First-principles data

Calculations on In (indium) (Pm-3m) with GGA-PBEsol yield a density of states within about 0.2 eV of the Fermi energy of 0.531 states/eV per atom, an avg. Fermi velocity vF of 13.70 10⁵ m/s, an elastic tensor component C11 of 89.79 GPa, an elastic tensor component C12 of 16.85 GPa and an elastic tensor component C44 of -5.46 GPa.